crystal; symmetry; case; method; remark; result
Zr2VN; P63/mmc, no. 194; -; DFT-PBEsol; -; energy of formation -0.74 eV per atom
Mg2Zn3O5; Cm, no. 8; biaxially strained by -2.4% in the (001) plane; DFT-PBEsol; -; volume 11.6 Å³ per atom
Pb2ZrTiO6; P4mm; -1% biaxial strain in the (001) plane; DFT-PBEsol; -; strain normal to the (001) plane 1.952 %
Al2B3N4P; Cm; at 1.5 GPa; rev-vdW-DF2; -; calculated band gap 0.31 eV
In4PAs2Sb; Amm2, no. 38; -; DFT-PBEsol; -; "density 5.454 g/cm³; mean distance to the nearest neighbour 2.615 Å; lattice constant a 4.340 Å; lattice constant b 8.702 Å; lattice constant c 12.28 Å; mean distance from the In site to its 4 nearest neighbours 2.663 Å"
HfZrO4; Pc, no. 7; under uniaxial strain of +1% in the [010] direction; MACE-MPA-0 (machine-learned potential); -; volume 11.6 Å³ per atom
Ag5In; Pmm2, no. 25; -; DFT-PBE; -; calculated band gap 0.00 eV
MgAl2SiO6; P-6m2, no. 187; under 3 GPa pressure; PET-MAD-S 1.6 (machine-learned potential); -; volume 9.4 Å³ per atom
Pb2Si3C3Sn2; R3m, no. 160; -; DFT (LDA); -; density of states within about 0.2 eV of the Fermi level 0.290 states/eV per atom
Ti2Ni2GaP; R3m, no. 160; -; PET-OMat-S+D3(BJ) (machine-learned potential); -; elastic constant C44 80.70 GPa
SiSn; P3m1; -; DFT-PBE; -; volume 28.2 Å³ per atom
Li2ClI; Amm2, no. 38; -; DFT (LDA); -; energy of formation -1.72 eV per atom
VSnSe4; P2/m, no. 10; -; DFT-PBEsol; -; net moment 0.14 μB per atom
TaSi2C3; Imm2, no. 44; -; r2SCAN+rVV10; doubtful: it includes the strain energy of another functional's geometry; energy of formation 0.26 eV per atom
Al2NP; P3m1, no. 156; -; PBE+D3; -; lowest optical phonon at the zone centre (negative if imaginary) 147.8 cm⁻¹
HfTiO4; P-4m2, no. 115; -; DFT-PBEsol; doubtful; hole mass (harmonic mean over directions) 1.143 m_e
HfSn3Se6S2; -; free-standing 2D crystal, biaxially strained in plane by -1.5%; DFT-PBEsol; -; "energy relative to the unstrained cell 5.139 meV/atom; mean in-plane stress, positive in tension -1.283 N/m"
MgCdTe2; P-4m2; -; DFT-PBEsol; -; static permittivity 9.5
ZnHgSeTe; P3m1, no. 156; at the lattice parameters of CdHgSeTe; DFT-PBE; without LO-TO splitting; top optical phonon 160 cm⁻¹
Au7Ag3Sn2Bi3; P3m1, no. 156; -; PET-OMAD-S (machine-learned potential); -; energy of formation 0.04 eV per atom
PdAuSn4Sb4; C222, no. 21; under uniaxial strain of +1.2% in the [010] direction; DFT-PBE; -; volume 26.7 Å³ per atom
CsRbZrCl6; F-43m, no. 216; +1.6% [110] uniaxial strain, lateral dimensions fixed; DFT-PBE; -; "mean distance to the nearest neighbour 2.767 Å; shortest distance from Cs to its first shell of neighbours 3.753 Å; longest distance from Cs to its first shell of neighbours 3.811 Å"
MnAl2O4; Fd-3m, no. 227; at the lattice parameters of MnV2O4; DFT (LDA); -; net moment 0.71 μB per atom
MnFeNi6; P4/mmm; -; SCAN; -; "density of states within about 0.2 eV of the Fermi level 0.437 states/eV per atom; spin polarisation near the Fermi level -33.54 %; largest spin moment on one atom 3.615 μB"